Simulation summary

LaYRuPd (F-43m) was studied in DFT (r2SCAN), where its formation energy equals -0.50 eV per atom.
Within r2SCAN+rVV10, KTlBeI4 (P21/m) is found to have a formation energy of -0.98 eV per atom.
tetragonal Hf4AuZn (P4/mmm, #123) was studied in DFT (r2SCAN), where its formation energy equals -0.34 eV per atom.
Within r2SCAN+rVV10, Na2InNp3Te6 (C2/m) is found to have a formation energy of -1.19 eV per atom.
Within DFT (r2SCAN), cubic Ba8Pt4Sc3O18 (Pm-3m, #221) is found to have a formation energy of -2.56 eV per atom.
NdMnO4 (I41/amd) was studied in r2SCAN+U, where its formation energy equals -2.48 eV per atom.
Within r2SCAN+U, CeAsO3 (P21/m) is found to have a formation energy of -2.72 eV per atom.
Within DFT (r2SCAN), tetragonal CaHfRh4Si4 (P4/mmm, #123) is found to have a formation energy of -1.00 eV per atom.
orthorhombic Y4Ni3Cu (Pmm2, #25) was studied in DFT (r2SCAN), where its formation energy equals -0.34 eV per atom.
orthorhombic AgPbUS4 (Imma, #74) was studied in r2SCAN+rVV10, where its formation energy equals -0.95 eV per atom.
Within DFT (r2SCAN), Pt7ZnSi2 (I4/mmm) is found to have a formation energy of -0.62 eV per atom.
Within DFT (r2SCAN), Y2TiCo16 (R3m) is found to have a formation energy of -0.11 eV per atom.
orthorhombic TaMo3Se2S6 (Pmm2, #25) was studied in r2SCAN+rVV10, where its formation energy equals -0.98 eV per atom.
cubic SrIn7 (Fm-3m, #225) was studied in DFT (r2SCAN), where its formation energy equals -0.17 eV per atom.
CeCoAl (C2/m) was studied in DFT (r2SCAN), where its formation energy equals -0.47 eV per atom.
Within DFT (r2SCAN), rhombohedral YHfZr2N4 (R3m, #160) is found to have a formation energy of -1.95 eV per atom.